Calculated properties

Q: What does HSE give for Cu substituting for Ni in rutile NiF2 in P42/mnm (1 in 8) (remark: doubtful: it includes the strain energy of another functional's geometry)?
A: The substitution energy is 2.08 eV.

Q: What does HSE give for In substituting for Zn in Cd2ZnWO6 in P21/c (1 in 4)?
A: The substitution energy is 1.22 eV.

Q: What does r²SCAN give for Pd5Sn in Cmmm?
A: The cell volume per atom is 15.6 Å³ per atom.

Q: What does mBEEF give for PdPtSb2 in P-3m1?
A: The DOS within ~0.4 eV of E_F is 0.494 states/eV per atom.

Task: estimate the r²SCAN+rVV10 result for LaNi2Zn5 (010) in Immm, orthorhombic (3.6 Å thick layer).
Answer: work function 3.69 eV

Q: What does PBEsol+U give for a Cl-on-F substitution (Cl_F) (site 3 of 3) in CaVF5 in C2/c, monoclinic (1 out of 20)?
A: The net magnetic moment of the simulation cell (spin only) is 8 μ_B and the largest single-site spin moment (m_max) is 1.863 μ_B.

Q: What does r²SCAN give for the neutral N interstitial (N_i) in Zr3Co2In3 in P31m, trigonal (24-site supercell)?
A: The maximum host-atom displacement is 0.273 Å.

Q: What does PET-OMat-S (machine-learned potential) give for a neutral Pt-on-Rh antisite in V2RhPt in Cmmm (32-atom cell, from the pure elements)?
A: The formation energy is -0.44 eV.